When a surface O atom (bonded to H and Si, and to Zr of the adsorbate; donating an H bond to Cl; level with the adsorbate-free surface's top heavy atom) beside reacted ZrCl4 (split into Cl3Zr (on O) and Cl (with no bond to the surface)) on Si(111), with one OH on each top Si atom (coverage 0.87 per nm²) is calculated with r2SCAN+rVV10 (remark: an idealized termination; other products may be lower), the O-H bond distance is 1.07 angstrom, the O-Si bond distance is 1.72 angstrom, the bond length between surface O and adsorbate Zr is 2.18 angstrom and the donated H-bond length (H···Cl) is 1.74 angstrom.
We ran LAK on r2SCAN geometries on a Zn atom (bonded to 4 O; 3.70 Å from the defect) at an O vacancy (charge +2; the missing O was bonded to 2 In, 1 Ga and 1 Zn; nearest metals Zn at 2.3 Å, Ga at 2.3 Å, In at 2.4 Å, In at 2.4 Å and Zn at 3.7 Å) in melt-quenched amorphous InGaZnO4 (quench rate 3 K/ps) (remark: such values missed their lab check; a learned potential made the glass) and found that its ⁶⁷Zn C_Q is 29.1 MHz.
When Ir on Ti's site in Ti2N (space group P42/mnm) is calculated with r2SCAN (remark: not checked against measurements), the Ir impurity formation energy, referenced to bulk Ir and bulk Ti is 2.34 eV.
When an isolated Mn atom on the clean (10-10) surface of wurtzite-phase ZnO (before reaction with the surface) is calculated with r2SCAN+rVV10 (remark: this method missed its lab check; the intact adatom is only metastable), the −E_ads, relative to the free atom (positive for stable adsorption) is 2.39 eV.
When the Ti(0001) slab with a single Ni-for-Ti substitution at 4.5 Å depth is calculated with RPBE on rescaled rev-vdW-DF2 geometries (remark: the same calculation in rev-vdW-DF2 missed its lab check on pure metals; magnetic, but relaxed without spin), the substitution energy relative to bulk Ti and ferromagnetic bulk Ni is -0.16 eV.
We ran HSE06 on the complex formed by a chlorine atom occupying an oxygen lattice site and a strontium atom occupying a zirconium lattice site in baddeleyite (zirconia) (charge -2, spin 1/2, on the O site with 3 Zr at a mean 2.09 Å, about C1 symmetry, nucleus: Zr with 7 O at 2.05 to 2.27 Å, 5.57 Å from the atom with the most spin) (remark: hardly checked against measurements for such a metal; much of the isotropic part may be the PAW potential's error; the isotropic part is numerically unsure by about 3 MHz; the orbital term is left out, and may be large; the isotropic part lacks core polarization) and found that its ⁹¹Zr Fermi contact term A_iso is -5.35 MHz.
When the surface reaction (CH3)3CNH2_ads → (CH3)3CNH_ads + H_ads on Mo(110) with 10.7 × 10¹⁴ cm⁻² of preadsorbed F (simulation cell of 1.12 nm² in the surface plane) is calculated with rev-vdW-DF2 (remark: this method missed its lab check on clean surfaces' barriers; the layer has a lower arrangement that the search missed; the layer rearranges into a higher form than its reference, and a lower one may exist), the ΔΔE_TS (covered − clean, each vs. gas phase) is 0.18 eV.
When an O vacancy near the interface of Al2O3 on Al0.25Ga0.75N(0001) (0.8 Å into the amorphous Al2O3 from interface 1, the Ga face, (0001), of Al0.25Ga0.75N against Al2O3, at a site bonded to 2 Al + 1 Ga) is calculated with HISS (remark: one site in one model; a metastable level in HSE06; a lower structure may be missing; the same calculation in HSE06 missed its lab check), the ε(+2/+1) − E_VBM, Al0.25Ga0.75N is 2.77 eV.
When Si2H6_ad on the Si termination of tetragonal WSi2(112) already bearing Br adatoms at an areal density of 6.4 nm⁻² (simulation cell of 1.24 nm² in the surface plane) is calculated with rev-vdW-DF2 (remark: the surface itself rearranges; the layer has a lower arrangement that the search missed), the q_ads (Bader) is 0.00 e, the work function shift upon adsorption is -0.01 eV and the top harmonic vibrational frequency of the adsorbed species is 2162 cm⁻¹.
When the reaction of H2O2 with Hf(OH)3–OHf(OH)3 (model compound for HfO2) in water that cleaves the Hf–O linkage but not the reagent's O–O bond (explicit solvation by 3 further H2O, 1 mol dm⁻³ etchant, mechanism in which the metal first coordinates the new ligand) is calculated with ωB97M-V/SMD//B3LYP-D4 (remark: this method missed its lab check; includes the metal's uptake of water; the metal may hold too few waters; forms with a further bridge, which can be much lower, were left out), the free energy of the product complex with respect to the isolated reactants at 25 °C is -87.3 kJ/mol.
We ran RPBE on cubic vanadium nitride (VN) (space group No. 225) ((001)[110] shear loading, all other σij = 0) (remark: in r2SCAN the structure is unstable, or nearly so, even before it's strained) and found that its true (Cauchy) shear stress when sheared by 21% is 19.2 GPa, its true (Cauchy) shear stress when sheared by 24.5% is 22.1 GPa, its true (Cauchy) shear stress when sheared by 28% is 25.0 GPa, its true (Cauchy) shear stress when sheared by 31.5% is 27.5 GPa, its true (Cauchy) shear stress when sheared by 35% is 29.2 GPa and its true (Cauchy) shear stress when sheared by 36.4% is 29.5 GPa.
We ran RPBE+D4 on Ru at the coherent interface of Cu(111) with two sheets of h-BN (one solute atom per 0.66 nm², matched at 1:1 surface cells, rotated by 0°, BN strained by 0.7% and 0.7%) (remark: not checked against measurements; an idealized interface, with no sites tried inside the BN) and found that its energy change on moving the solute from a substitutional site in bulk Cu to the most stable segregation site is 0.12 eV.
We ran RPBE-D3//r2SCAN+rVV10 on dicobalt hexacarbonyl tert-butylacetylene adsorbed on bare InP(110) (0.68 intact molecules per nm²) (remark: the same calculation in r2SCAN+rVV10 missed its lab check) and found that its adsorption energy (negative if bound) is -0.63 eV.
When the reaction N-SiBr3* + NH3 → N-SiBr2(NH2)* + HBr (co-reactant's ligand exchange; following N-H* + SiBr4 → N-SiBr3* + HBr; the grafted Si is bonded to one NH of the surface) on NH2/NH-terminated β-Si3N4(0001) (6.0 and 6.0 nm⁻², respectively) (periodic cell with a 1.50 nm² cross section) is calculated with r2SCAN+rVV10, the μ_after − μ_before for the surface in this step (per cell, outward component, without any gaseous product) is 0.03 e Å.
We ran HSE06 on the complex formed by a germanium atom occupying a lanthanum lattice site and an interstitial hydrogen atom in A-type lanthanum oxide (charge +1, spin 1/2, about Cs symmetry, nucleus: H with 1 O at 0.98 Å and 4 La at 2.88 to 2.91 Å, part of the defect, 2.31 Å from the atom with the most spin) (remark: this charge is never the stable one) and found that its ¹H principal hyperfine coupling constant (smallest in magnitude) is -15.9 MHz, its ¹H principal hyperfine coupling constant (intermediate in magnitude) is -16.2 MHz and its strongest principal component of the ¹H hyperfine interaction is 18.7 MHz.
When an O atom (bonded to C and Sn, and to Cu of the surface; one of 2 alike) of intact adsorbed Sn(OMe)4 on bare Cu(111) (coverage 1.14 per nm²) is calculated with r2SCAN ΔSCF on r2SCAN+rVV10 geometries (remark: not checked against measurements; partly dissociated, with a bond stretched by over 18%), the core-level O 1s binding-energy shift (relative to O bonded to C and Sn in gaseous Sn(OMe)4, after adding the adsorbate-free surface's work function) is -2.09 eV, the initial-state part of the O 1s shift (relative to O bonded to C and Sn in gaseous Sn(OMe)4, after adding the adsorbate-free surface's work function) is 0.47 eV and the final-state (screening) part of the O 1s shift (relative to O bonded to C and Sn in gaseous Sn(OMe)4, after adding the adsorbate-free surface's work function) is -2.56 eV.